monoclinic Sr₃Ce₂PuN₆ (space group No. 12) by DFT (r2SCAN) -> NN Pu–N separation 2.36 Å, NN Ce–N separation 2.43 Å, NN Sr–N separation 2.71 Å
tetragonal WRu₃Ga₂ (space group No. 123) by DFT (r2SCAN) -> NN Ru–Ga separation 2.58 Å, NN W–Ru separation 2.65 Å
Na2InPaTe4 (space group P2/m) by r2SCAN+rVV10 -> NN Pa–Te separation 3.04 Å, NN In–Te separation 3.11 Å, NN Na–Te separation 3.20 Å
orthorhombic Ce₃ON₂ (space group No. 71) by DFT (r2SCAN) -> NN Ce–N separation 2.50 Å, NN Ce–O separation 2.53 Å
tetragonal Zr₄PdAs (space group No. 124) by DFT (r2SCAN) -> dNN(As–As) 2.76 Å, dNN(Pd–Pd) 2.76 Å, NN Zr–As separation 2.84 Å
CeAcN2I (space group P21/m) by r2SCAN+rVV10 -> NN Ce–N separation 2.15 Å, NN Ac–N separation 2.47 Å, NN Ce–I separation 3.52 Å
monoclinic C₄H₁₂N₂O₁₀Se₂V₂ (space group No. 14) by r2SCAN+rVV10 -> NN N–H separation 1.04 Å, NN H–C separation 1.09 Å, NN V–O separation 1.62 Å, NN O–Se separation 1.69 Å, NN H–O separation 1.73 Å
MoIr2Ge3 (space group Pmc21) by DFT (r2SCAN) -> NN Ir–Ge separation 2.42 Å, NN Mo–Ge separation 2.59 Å
monoclinic La₄ZnSe₂S (space group No. 10) by r2SCAN+rVV10 -> NN La–S separation 2.98 Å, NN La–Zn separation 3.02 Å, NN La–Se separation 3.04 Å
BaHfAu2Ga2 (space group P-6m2) by DFT (r2SCAN) -> NN Au–Ga separation 2.59 Å, NN Hf–Ga separation 2.93 Å, NN Ba–Au separation 3.56 Å
orthorhombic Sc₂Pt₂CuZn (space group No. 72) by DFT (r2SCAN) -> NN Pt–Zn separation 2.61 Å, NN Pt–Cu separation 2.64 Å, NN Sc–Pt separation 2.73 Å
orthorhombic Ti₃Mn₄P₄ (space group No. 71) by DFT (r2SCAN) -> NN Mn–P separation 2.23 Å, NN Ti–P separation 2.61 Å
maricite NaMnPO4 (space group Pnma) by r2SCAN+U -> NN P–O separation 1.53 Å, NN Mn–O separation 2.07 Å, NN Na–O separation 2.32 Å
monoclinic Y₈PtAu₂ (space group No. 12) by DFT (r2SCAN) -> NN Y–Au separation 2.85 Å, NN Y–Pt separation 2.94 Å
HgAuI3 (space group P-1) by r2SCAN+rVV10 -> NN Au–I separation 2.57 Å, NN Hg–I separation 2.76 Å
tetragonal La₄Si₂O₇S₃ (space group No. 141) by DFT (r2SCAN) -> NN Si–O separation 1.63 Å, NN La–O separation 2.44 Å, NN La–S separation 2.92 Å
orthorhombic La₂FeCo₃ (space group No. 63) by DFT (r2SCAN) -> dNN(Co–Co) 2.40 Å, NN Fe–Co separation 2.49 Å, NN La–Co separation 2.99 Å
rhombohedral In₆Bi (space group No. 148) by DFT (r2SCAN) -> dNN(Bi–Bi) 3.16 Å, dNN(In–In) 3.16 Å
monoclinic Fr₆I₂Br₃ (space group No. 12) by r2SCAN+rVV10 -> NN Fr–Br separation 3.69 Å, NN Fr–I separation 3.88 Å
Yb₂FeS₄ thiospinel by DFT (r2SCAN) -> NN Fe–S separation 2.32 Å, NN Yb–S separation 2.73 Å
Ba2Ir2In (space group C2/c) by DFT (r2SCAN) -> dNN(Ir–Ir) 2.51 Å, NN Ir–In separation 2.80 Å, NN Ba–Ir separation 3.21 Å
CaAgTeBr (space group R-3m) by r2SCAN+rVV10 -> NN Ag–Te separation 2.84 Å, NN Ca–Br separation 2.94 Å
monoclinic PaUO₅ (space group No. 15) by DFT (r2SCAN) -> NN Pa–O separation 2.01 Å, NN U–O separation 2.10 Å
monoclinic CuOF₂ (space group No. 12) by r2SCAN+rVV10 -> dNN(O–O) 1.20 Å, NN Cu–F separation 1.91 Å